First-principles data

When Na3IrH6 (Pnma) is calculated with r2SCAN meta-GGA, the mean Bader basin volume (Na) is 9.7 Å³, the mean Bader basin volume (Ir) is 21.5 Å³ and the mean Bader basin volume (H) is 10.7 Å³.